DFT results

uncovered (0001) face of cobalt, Co atom (in C11H10Co2O5; bonded to 5 C, and to 2 Co of the surface) of the adsorbed product of the step CCTBA → CO* + C11H10Co2O5* (CCTBA dissociates at its Co-C bond), surface concentration Γ = 1.19 nm⁻² by RPBE ΔSCF on r2SCAN+rVV10 geometries (remark: not checked against measurements; the product may have lower forms; less sure for a transition metal in a compound) => core-level Co 2p3/2 binding-energy shift (relative to Co bonded to 5 C and Co in gaseous CCTBA, after adding the adsorbate-free surface's work function) -2.84 eV
bare Ir(111), Co atom (in C2CoNO3; bonded to 2 C and N, and to 2 Ir of the surface) of reacted Co(CO)3(NO) (split into C2CoNO3 (on Ir) and CO (on Ir)), coverage 0.98 per nm² by r2SCAN ΔSCF on r2SCAN+rVV10 geometries (remark: not checked against measurements; other products may be lower; less sure for a transition metal in a compound) => Co 2p3/2 CLS after adding the surface's pre-adsorption work function (ref. Co bonded to N and 3 C in Co(CO)₃(NO) gas) -3.28 eV, initial-state part of the Co 2p3/2 shift (relative to Co bonded to N and 3 C in gaseous Co(CO)3(NO), after adding the adsorbate-free surface's work function) -0.46 eV, final-state (screening) part of the Co 2p3/2 shift (relative to Co bonded to N and 3 C in gaseous Co(CO)3(NO), after adding the adsorbate-free surface's work function) -2.82 eV
hydroxylated monoclinic HfO2(-111), with 2.3 terminal OH and 2.3 bridging OH per nm², Co atom (bonded to 5 C and Co; one of 2 alike) of intact adsorbed dicobalt hexacarbonyl tert-butylacetylene, coverage 0.76 per nm² by HSE06 ΔSCF on r2SCAN+rVV10 geometries (remark: not checked against measurements; less sure, as electrons probably drifted into a level that the hole pulls down; less sure for a transition metal in a compound) => core-level Co 2p3/2 binding-energy shift (relative to Co bonded to 5 C and Co in gaseous CCTBA) -0.25 eV